Ga3AlSe3S [#156], (0001)-plane biaxial strain: +1.5%, cell clamped out of plane
functional: rSCAN
calculated smallest direct gap: 1.418 eV